DFT results

crystal; symmetry; case; method; remark; result
perovskite cell of 8 SrZrO3 units with 6 of its strontium atoms replaced by barium; -; one quasi-random cell, stress-free; HSE06 on r2SCAN+rVV10 geometries; not checked against measurements; energy relative to 0.25 perovskite SrZrO3 + 0.75 perovskite BaZrO3 42.2 meV per formula unit
beta-Si3N4; P63/m; Si on N's site next to a vacancy of N, in its lowest form at each charge; DD-r2SCAN; "the supercell may bias an open shell's anisotropy; not checked against measurements"; "slope of the formation energy with tensile biaxial strain in the (001) plane (charge +1, Fermi level at the valence band top) -427 meV/%; slope of the formation energy with tensile strain under uniaxial stress along [100] (charge +1, Fermi level at the valence band top, minimum over orientations) -181 meV/%; slope of the formation energy with tensile strain under uniaxial stress along [100] (charge +1, Fermi level at the valence band top, maximum over orientations) -92 meV/%"
a-In–Ga–Zn–O with cation ratio In:Ga:Zn = 3:1:1; -; O atom (bonded to 3 In and 1 Zn at 1.99 to 2.24 Å), defect-free, quenched sample 1; r²SCAN; "such values missed their lab check; a learned potential made the glass"; "quadrupole coupling C_Q of ¹⁷O 2.67 MHz; field-gradient asymmetry η 0.71"
gaseous GaCl(PH3)⁺; -; doublet, cation of: chloro(phosphine)gallium; ωB97X-D3(BJ); -; "Hirshfeld charge on the Ga atom 0.56 e; Hirshfeld charge on the Cl atom -0.10 e; Hirshfeld charge on the phosphine ligand 0.54 e; Hirshfeld spin population on the Ga atom 0.68; Hirshfeld spin population on the Cl atom 0.13; Hirshfeld spin population on the phosphine ligand 0.18"
amorphous In-Ga-O with In:Ga = 3:1; -; In atom (bonded to 6 O at 2.15 to 2.31 Å), defect-free, quenched sample 4; r²SCAN; "such values missed their lab check, which had only other elements; a learned potential made the glass"; "quadrupole coupling C_Q of ¹¹⁵In 128 MHz; field-gradient asymmetry η 0.31"
reaction CH2CO(a) → CH2C(a) + O(a) on IrSi(011), Si termination, b < a < c axis convention; -; -; harmonic transition-state theory on RPBE//rev-vdW-DF2; -; "log10 of the forward rate constant in s⁻¹ (200 °C) -1.7; log10 of the forward rate constant in s⁻¹ (300 °C) 0.9; log10 of the forward rate constant in s⁻¹ (400 °C) 2.7; log10 of the backward rate constant in s⁻¹ (300 °C, per site at unit coverages) 7.4; log10 of the reaction probability per collision from the gas (300 °C) -7.4"
neutral Zr atom interacting with a neutral Hg atom in vacuum; -; lowest electronic state found, classical scattering by the repulsive part of the potential, Hg striking Zr at rest, by laboratory energy; scalar-relativistic r2SCAN; not checked against measurements; "nuclear stopping cross section (at 320 eV) 746 eV Å²; nuclear stopping cross section (at 960 eV) 1440 eV Å²; nuclear stopping cross section (at 3199 eV) 2780 eV Å²; nuclear stopping cross section (at 9597 eV) 4620 eV Å²"
gas-phase dissociative electron attachment e⁻ + Si(NEt2)(OMe)2 → Si(OMe)2 + NEt2⁻; -; -; r2SCAN-D4//ωB97X-D3(BJ); not checked against measurements; thermochemical threshold energy at 0 K 1.35 eV
AlEt3 adsorbed on Ge(100)-(2×1), with one Cl on each dimer atom; -; coverage 0.78 per nm², reacted: split into AlC4H10Cl (with Cl from the surface, on Cl) and C2H5 (on Ge), 1 Al-C bond opened; HSE06-D3//r2SCAN+rVV10; "not checked against measurements; counts from the monomer, though the vapour can be largely dimers; other products may be lower"; reactive adsorption energy from the gas (negative if exothermic) -2.06 eV
clean Si(111)-2×2 with adatoms; -; band of the antisymmetric Si-H stretch of SiH3 bonded to Si (4 modes per cell) at the reacting site after the step Si2H6(g) → SiH3* + SiH3* (at an adatom and the nearest rest atom (bare Si and bare Si)), 1.5 nm² cell; r2SCAN+rVV10; the product may have lower forms; "mean length of the stretching bonds 1.486 Å; Cartesian force constant between the bond's two atoms (along the bond) 16.6 eV/Å²"
a-SiO2; -; one Xe atom, at one cell's bottleneck, in a ring of 8 Si and 8 O atoms, centred 2.06 Å from the nearest atom of the undisturbed glass, closest contact Xe to O 2.79 Å; r2SCAN on r2SCAN+rVV10 geometries; "not checked against measurements; a learned potential made the glass"; "barrier to permeation (highest point of the easiest path through the glass, relative to the free gas) 2.82 eV; barrier to diffusion (highest point of the easiest path through the glass, relative to the lowest site) 2.76 eV"
gaseous MoCpCl(CO)2; -; name: dicarbonylchloro(cyclopentadienyl)molybdenum; ωB97M-V//ωB97X-D3(BJ); a ground state's spin is unsure; "change in the cation's energy on relaxing from the neutral's geometry -0.42 eV; change in the anion's energy on relaxing from the neutral's geometry -0.29 eV"
3C-carborundum; F-43m; Ga at the C position, charge -1; r²SCAN; -; displacement of Ga from the lattice site 0.00 Å
reaction RhCp(CO)2* → RhCp(CO)* + CO* on Rh(211); -; -; harmonic transition-state theory on r2SCAN+rVV10//rev-vdW-DF2; "the same calculation in rev-vdW-DF2 missed its lab check on barriers; a lower path, on which other bonds change too, may exist; the barrier may be far too high, as the path may not begin at the reactant's lowest pose; it probably has a faster way to split; the slab's lower magnetic state isn't used"; "log10 of the backward rate constant in s⁻¹ (300 °C, per site at unit coverages) 3.7; log10 of the reaction probability per collision from the gas (300 °C) 0.0"
layered hexagonal (held flat) Al0.75Sc0.25N with Ca on 6.25% of the cation sites and compensating vacancies on 2.08% of the N sites; -; stress-free, one quasi-random Al33Sc12Ca3N47 cell; r2SCAN+rVV10; -; "effective coordination number of N 4.3; mean bond length of N 2.000 Å"
amorphous Ga2O3; -; "O atom (bonded to 3 Ga; 2.67 Å from the defect) at an O vacancy holding two H (charge +2; as one H on metal and a hydroxyl; the missing O was bonded to 3 Ga; nearest metals Ga at 1.8 Å, Ga at 1.8 Å, Ga at 2.6 Å, Ga at 3.1 Å and Ga at 3.5 Å)"; r²SCAN; "not checked against measurements; a learned potential made the glass; without the cell's charged background, about 0.2 eV higher per unit of positive charge; with the core hole its sign may differ"; "initial-state O 1s binding-energy shift (relative to its element's mean in the defect-free film) 0.72 eV; initial-state O 1s binding-energy shift (relative to the same atom without the defect) 0.42 eV"
MgO; Fm-3m; in shear on (111) along [1-10], other stresses relaxed; r²SCAN; past the first instability in r2SCAN; "lowest phonon frequency (over a small supercell's wavevectors without the translations, negative if imaginary, at 17.5% shear strain) -3.00 THz; lowest phonon frequency (over a small supercell's wavevectors without the translations, negative if imaginary, at 21% shear strain) -5.06 THz; lowest phonon frequency (over a small supercell's wavevectors without the translations, negative if imaginary, at 24.5% shear strain) -6.12 THz"
bare C54-TiSi2(001); -; F atom (bonded to Ti of the surface) of adsorbed atomic F, coverage 0.64 per nm²; r2SCAN+rVV10; "the thin slab distorts; the surface is metastable, as it has a lower form"; "bond length F-Ti (to the surface) 1.80 Å; height above the adsorbate-free surface's top heavy atom 1.9 Å"
amorphous InGaZnO4; -; Ga atom (bonded to 5 O at 1.89 to 1.99 Å), defect-free, quenched sample 7; r2SCAN with semicore states; "such values missed their lab check; a learned potential made the glass"; quadrupole coupling C_Q of ⁷¹Ga -16.1 MHz
one Nb atom on free-standing graphene with a divacancy whose 4 rim atoms are replaced by N; -; at the transition state for passing through; r2SCAN+rVV10; -; deformation energy of the sheet 1.52 eV
dissociation of SnF3Cl into SnF3 and Cl in the gas phase; -; -; r2SCAN-D4//ωB97X-D3(BJ); not checked against measurements; bond dissociation energy at 0 K 3.49 eV
AsGaIn≡As• centre near the interface of Al2O3 on As-terminated In0.5Ga0.5As(001); -; 1.4 Å into the In0.5Ga0.5As from interface 2, the lower As-terminated (001) face of In0.5Ga0.5As against Al2O3, total charge -1, reaction: As-H + H in a bond of the channel → bare As + H2; r²SCAN; "one path at one site in one model; the bonds that change differ from those named; not checked against measurements"; "forward barrier 1.21 eV; reverse barrier 1.24 eV; reaction energy (final less initial state) -0.03 eV"
gaseous Si(NH2)2; -; name: diamidosilicon; B2GP-PLYP-D3(BJ)//ωB97X-D3(BJ); not checked against measurements; "vertical ionization energy 8.71 eV; adiabatic ionization energy 8.13 eV"
wurtzite-type AlN with zinc substituted on 8.33% and titanium on 8.33% of the cation sites; -; (0001) film at +1% biaxial strain, one quasi-random Al40Zn4Ti4N48 cell; r2SCAN+rVV10; not checked against measurements; "lattice constant a 3.169 Å; lattice constant c 4.952 Å"
reaction 6 AlH3(N(CH3)3)(g) + 1/2 [ScBr3]2(g) → Al3Sc(s) + 3 AlBr(g) + 6 N(CH3)3(g) + 9 H2(g); -; -; RPBE//rev-vdW-DF2; this method missed its lab check, putting depositions too far uphill; "electronic reaction energy 3.14 eV; reaction free energy with each gas at 1 bar (200 °C) -4.18 eV; reaction free energy with each gas at 1 bar (300 °C) -5.59 eV; reaction free energy with each gas at 1 bar (400 °C) -7.02 eV"
zinc-blende SiGe; -; B interstitial defect, an ordered alloy, net spin 1 μB at charge 0 and 0 μB at charge -1, in a metastable form at charge -1; r²SCAN; "one charge is never the lowest (negative U); a lower electronic state was found; such values missed their lab check"; "relaxation energy (charge 0, from the geometry of charge -1) 0.24 eV; Huang Rhys factor (charge 0, from the geometry of charge -1) 23; effective phonon energy (charge 0, along the 0/-1 configuration coordinate) 10 meV; relaxation energy (charge -1, from the geometry of charge 0) 0.23 eV; Huang Rhys factor (charge -1, from the geometry of charge 0) 16; effective phonon energy (charge -1, along the 0/-1 configuration coordinate) 14 meV"
neutral Ar atom interacting with a neutral Ag atom in vacuum; -; lowest electronic state found, relative to the separate atoms; scalar-relativistic r2SCAN; not checked against measurements; "interaction energy (1.2 Å apart) 53.04 eV; interaction energy (1.3 Å apart) 35.54 eV; interaction energy (1.4 Å apart) 23.78 eV; interaction energy (1.5 Å apart) 15.85 eV; interaction energy (1.6 Å apart) 10.54 eV; interaction energy (1.8 Å apart) 4.673 eV"
neutral Fe atom interacting with a neutral Tc atom in vacuum; -; lowest electronic state found, spin-unrestricted; scalar-relativistic Hartree-Fock; unlike r2SCAN's; "net number of unpaired spins (1.8 Å apart) 1; net number of unpaired spins (2 Å apart) 1"
SrTiO3(001) (tetragonal phase, TiO2 termination, no adsorbates); -; etch step CH3F(g) → CH3 (on 1 O) + F (on 1 Ti) (CH3F breaking its C-F bond), 1.21 nm² cell; transition-state theory on ωB97M-V//r2SCAN+rVV10; not checked against measurements; "log10 of the rate of crossing the barrier in s⁻¹ (from the gas at 1 Torr, per free site, 250 °C) -10.0; log10 of the rate of crossing the barrier in s⁻¹ (from the gas at 1 Torr, per free site, 600 °C) -5.0; log10 of the rate constant of crossing the barrier in s⁻¹ (from the adsorbed state, 25 °C) -19.3; log10 of the rate constant of crossing the barrier in s⁻¹ (from the adsorbed state, 250 °C) -5.8; log10 of the rate constant of crossing the barrier in s⁻¹ (from the adsorbed state, 600 °C) 1.4"
a-In–Ga–Zn–O with cation ratio In:Ga:Zn = 4:2:3; -; "O atom (bonded to 1 Ga and 2 Zn; 3.10 Å from the defect) at an O vacancy holding one H (charge -1; as H on metal; the missing O was bonded to 2 In and 2 Zn; nearest metals Zn at 1.8 Å, Zn at 1.9 Å, In at 2.1 Å, In at 2.5 Å and Zn at 3.6 Å)"; r²SCAN; "not checked against measurements; a learned potential made the glass; it may ionize in a larger cell; metals trap two of the electrons, and in HSE06 such forms are almost never as stable as charge +1; without the cell's charged background, about 0.2 eV higher per unit of positive charge; with the core hole its sign may differ"; "initial-state O 1s binding-energy shift (relative to its element's mean in the defect-free film) -0.14 eV; initial-state O 1s binding-energy shift (relative to the same atom without the defect) 0.24 eV"
sinoite (disilicon dinitride oxide); -; nitrogen–silicon divacancy (V_N–V_Si), charge +1, spin 1, about C1 symmetry, nucleus: Si with 2 O at 1.63 to 1.64 Å and 2 N at 1.72 to 1.93 Å, part of the defect, 3.31 Å from the atom with the most spin; PBEsol on HSE06 geometries; -; net spin on the atom (in its Voronoi cell) 0.017 electrons
layered hexagonal (held flat) GaN with Sc on 50% of the cation sites, with the dopants confined to every second basal plane; -; stress-free, Ga24Sc24N48 cell; r2SCAN+rVV10; -; "mean Bader charge of Sc 1.91 e; mean Bader charge of Ga 1.61 e; mean Bader charge of N -1.76 e"